AlGaAs2 in #160, -2.4% biaxial strain in the (0001) plane, other dimensions held
functional: PBE+D3(BJ)
calculated min. direct gap: 1.228 eV

LiPF6 in #148, +3% biaxial strain in the (0001) plane
functional: DFT-PBEsol
mean atomic volume: 11.0 Å^3/atom